DFT results

otherwise H-terminated 3C-SiC(001)-(2×1) surface, reaction CH3* → CH3(g) (desorption of a radical) at a surface Si atom, neighbouring Si site occupied by H, cell area 1.52 nm² | r2SCAN+rVV10 | Si-C bond length before breaking 1.88 Å